Simulation summary

Calculations on Ba₂Nb₄O₇ in P4/mmm with DFT-r2SCAN yield a formation energy of -2.68 eV/atom.
Calculations on Re₃C₂ in R3̄m with DFT-r2SCAN yield a volume of 10.9 Å³/atom.
Calculations on BiCu₂SbS₄ in Pmn2₁ with r2SCAN+rVV10 yield a net magnetic moment of 0.00 μB/atom.
Calculations on lithium metaborate in I4̄2d with DFT-r2SCAN yield a density of 2.90 g/cm³, an energy above competing phases of -25 meV/atom and a cohesive energy of 5.92 eV/atom. Experimentally, LiBO2 (phase not stated) has a density of 2.18 g/cm³ (298 K, monoclinic).
Calculations on the (022̄1) surface of tungsten hexaazide in P3̄ with r2SCAN+rVV10 (remark: perhaps lowered by a distortion) yield a surface energy of 0.13 J/m2.
Calculations on Y₂₃ScFeSi₇ in P1 with DFT-r2SCAN yield a density of 4.38 g/cm³, an energy above competing phases of 48 meV/atom, a cohesive energy of 4.67 eV/atom and a states at Fermi level of 0.36 per eV per atom.
With DFT-r2SCAN, we obtain for Li3CaLuSiN4 in P21/m a density of 4.94 g/cm³, an energy above competing phases of 21 meV/atom and a cohesive energy of 4.74 eV/atom.
Calculations on LiMgTeBr in Pca2₁ with r2SCAN+rVV10 yield a density of 3.40 g/cm³, an energy above competing phases of 54 meV/atom and a cohesive energy of 3.18 eV/atom.
Calculations on K3V(O2)4 in I-42m with DFT-r2SCAN yield a density of 2.88 g/cm³, an energy above competing phases of 159 meV/atom and a cohesive energy of 3.93 eV/atom.
Calculations on CsIr4Al2Ge2 in P4/mmm with DFT-r2SCAN yield a density of 10.35 g/cm³, an energy above competing phases of 116 meV/atom, a cohesive energy of 5.43 eV/atom and a states at Fermi level of 0.40 per eV per atom.
Calculations on Mg30SnSe32 in Amm2 with r2SCAN+rVV10 yield a net magnetic moment of 0.00 μB/atom.
With DFT-r2SCAN, we obtain for AlZr₄S₈ in R3̄m a net magnetic moment of 0.00 μB/atom.